Computed values

When Rh2CoPb (space group I4/mmm) is calculated with vdW-DF2, the DOS within ~0.2 eV of EF is 0.932 states/eV per atom, the average electron speed at the Fermi level is 2.974 10⁵ m/s, the spin polarization P close to the Fermi level is -38.32 % and the maximum local spin moment is 1.776 Bohr magnetons.
We ran r2SCAN meta-GGA on In2AlP3 (space group C2/m) and found that its DOS within ~0.2 eV of EF is 0.299 states/eV per atom.
We ran DFT (PBEsol) on Ga2B3NAs4 (space group R3m) and found that its DOS within ~0.2 eV of EF is 0.112 states/eV per atom.
We ran HSE06 hybrid DFT on ZrTiSe3Te (space group Cm) (at a pressure of 4.5 GPa) and found that its DOS within ~0.2 eV of EF is 0.090 states/eV per atom.
We ran DFT-LDA on Mn2CoPt (space group Cmmm) (on the lattice of Mn2CoNi) and found that its DOS within ~0.2 eV of EF is 1.278 states/eV per atom and its average electron speed at the Fermi level is 3.477 10⁵ m/s.
We ran DFT (PBEsol) on RhPt3 (space group Pm-3m) ((001) plane strained biaxially by +1.2%) and found that its DOS within ~0.2 eV of EF is 1.788 states/eV per atom, its average electron speed at the Fermi level is 3.472 10⁵ m/s, its total energy per atom referenced to zero strain is 4.042 meV per atom and its average in-plane stress (tensile positive) is 3.597 GPa.
When RhPdO2 (space group R-3m) is calculated with LAK, the DOS within ~0.2 eV of EF is 0.143 states/eV per atom.
When PtZn2Ge (space group P63/mmc) (-1.5% biaxial strain in the (0001) plane) is calculated with DFT (PBEsol), the DOS within ~0.2 eV of EF is 0.187 states/eV per atom, the total energy per atom referenced to zero strain is 7.979 meV per atom and the average in-plane stress (tensile positive) is -5.452 GPa.
We ran DFT (PBEsol) on Ba2Zn7Cd (space group P-4m2) (-2% uniaxial strain along [110]) and found that its DOS within ~0.2 eV of EF is 0.701 states/eV per atom, its total energy per atom referenced to zero strain is 0.516 meV per atom and its uniaxial normal stress (compression negative) is -0.359 GPa.
When TaNbW2 (space group Pmmm) ((001) plane strained biaxially by -1.5%) is calculated with DFT-LDA, the DOS within ~0.2 eV of EF is 0.648 states/eV per atom and the average electron speed at the Fermi level is 7.229 10⁵ m/s.
When TiVGe4 (space group F222) ((001) plane strained biaxially by +0.8%) is calculated with r2SCAN meta-GGA, the DOS within ~0.2 eV of EF is 0.436 states/eV per atom, the total energy per atom referenced to zero strain is 1.314 meV per atom and the average in-plane stress (tensile positive) is 1.825 GPa.
We ran vdW-DF3-opt2 on Fe3Ir (space group P63/mmc) ((0001) plane strained biaxially by +1.5%) and found that its DOS within ~0.2 eV of EF is 1.255 states/eV per atom.